Computed values

chd adsorbed on Mo(110) precovered with 8.0 Cl per nm², 1.12 nm² cell, chd: 1,3-cyclohexadiene by rev-vdW-DF2 => net adsorbate charge (Bader partitioning of the electron density) 0.02 e, change in work function due to adsorption -0.06 eV, highest-frequency harmonic mode of the adsorbate 3085 cm^-1
atomic Cl adsorbate on the Si termination of TaSi2(10-12) after preadsorption of I to an areal density of 6.5 atoms/nm², 1.53 nm² surface supercell by rev-vdW-DF2 (remark: the surface itself rearranges; the search may have missed a lower arrangement of the layer) => net adsorbate charge (Bader partitioning of the electron density) -0.70 e, change in work function due to adsorption -0.10 eV, highest-frequency harmonic mode of the adsorbate 239 cm^-1